DFT results

With r²SCAN, we obtain for an O atom (bonded to 1 In and 2 Ga; 3.65 Å from the defect) at interstitial H (charge +1; as a hydroxyl; nearest metals In at 2.5 Å, Ga at 2.5 Å, Ga at 2.7 Å, Ga at 3.1 Å and Ga at 3.1 Å) in amorphous In-Ga-O with In:Ga = 1:1 (remark: such values missed their lab check; a learned potential made the glass; includes a lasting rearrangement of the glass) a ¹⁷O QCC (C_Q) of 5.62 MHz and a quadrupolar asymmetry parameter η_Q of 0.33. Calculations on the vacancy-Lu pair (VO–LuHf) in monoclinic HfO₂ (charge 0, spin 1/2, on the O site with 3 Hf at a mean 2.08 Å, about C1 symmetry, nucleus: Lu with 6 O at 2.13 to 2.27 Å, part of the defect, 4.05 Å from the atom with the most spin) with HSE06 (remark: the isotropic part lacks core polarization) yield an isotropic ¹⁷⁵Lu hyperfine coupling a of 288 MHz and an anisotropic ¹⁷⁵Lu hyperfine constant b (A∥ = a + 2b) of 23.9 MHz. Calculations on subsurface N (interstitial) at stepped Rh(211) (the most weakly bound atom of an adsorbed layer of 9.9 N atoms/nm² (7 per cell), with the others left on the surface, most stable site up to 2.15 Å deep) with rev-vdW-DF2 (remark: this method missed its lab check on pure metals; a whole plane shifted sideways, so it may depend on the slab's size; reference state: metastable, as a structure with two adatoms bonded lies lower) yield an energy relative to adsorbed N of 0.09 eV. Calculations on Al₃Ni₂ (P3̄m1) (D513 structure, in tension along [10-10], other stresses relaxed) with r²SCAN yield a stored elastic energy at 1% elongation of 1.0 meV/atom, a stored elastic energy at 2.5% elongation of 5.9 meV/atom, a stored elastic energy at 5% elongation of 22.1 meV/atom, a stored elastic energy at 7.5% elongation of 46.6 meV/atom, a stored elastic energy at 10% elongation of 77.3 meV/atom and a stored elastic energy at 12.5% elongation of 112.3 meV/atom. Calculations on the reaction O-AlEt2* + N2O → O-AlEt(OEt)* + N2 (oxidant's insertion; following O-H* + AlEt3 → O-AlEt2* + C2H6; the grafted Al is bonded to one O and one OH of the surface) on α-cristobalite SiO₂(101) with a single-silanol surface concentration of 4.9 × 10¹⁴ cm⁻² (1.63 nm² cell) with r2SCAN+rVV10 (remark: charges from the smooth valence density) yield a Bader partial charge q of the Al reaction center in the transition state of 2.39 e, a Bader partial charge q of the C reaction center in the transition state of -0.39 e, a Bader partial charge q of the N reaction center in the transition state of 0.05 e and a Bader partial charge q of the O reaction center in the transition state of -0.65 e. Calculations on γ-InSe (R3m) doped with As on 2% of the Se sites (3.4×10²⁰ cm⁻³) (bulk layered crystal, periodic array of neutral dopants, site beside 3 In (in its layer's lower half, along z), at the undoped r2SCAN+rVV10 lattice, site symmetry 3m, no spin-orbit coupling) with r2SCAN on r2SCAN+rVV10 geometries (remark: the same calculation in HSE06 missed its lab check; another form is close in energy, and other methods may prefer it) yield a theoretical energy gap change of the dopant-free host with an equal number of holes in a homogeneous neutralizing background of 0.011 eV, an optical bandgap increase of the undoped host with as many holes in a homogeneous neutralizing background of 0.479 eV, a hole optical mass in the jellium-doped pure host at equal carrier density of 0.490 m_e and an unscreened ħω_p (undoped host, same hole concentration in jellium) of 0.978 eV. With B3LYP-D4/C-PCM with 12 explicit outer waters, we obtain for [Ga(C₂H₃N₃)₂(OH)(H₂O)₃]²⁺ dissolved in water (octahedral, singlet, ligand bound by 2 ring N, protonated at ring N ×2; ligand, in any protonation state: 1,2,4-triazole) a mean Ga–N_ring bond distance of 2.056 Å, an average gallium–hydroxide bond distance of 1.895 Å, an average gallium–water bond length of 2.060 Å, a number of hydrogen bonds accepted from the solute by outer-shell water molecules of 7 and a number of H-bonds accepted from outer-shell waters of 3. Calculations on the N-Y pair (Nᵢ–Y_Al) in AlN (charge 0, spin 1/2, about Cs symmetry, nucleus: Y with 6 N at 2.16 to 2.86 Å, part of the defect, 2.28 Å from the atom with the most spin) with HSE06 (remark: the isotropic part lacks core polarization) yield a ⁸⁹Y principal hyperfine coupling constant (smallest in magnitude) of -4.14 MHz, an intermediate-magnitude principal value of the ⁸⁹Y hyperfine tensor of 14.8 MHz and a ⁸⁹Y principal hyperfine coupling constant (largest in magnitude) of 16.3 MHz.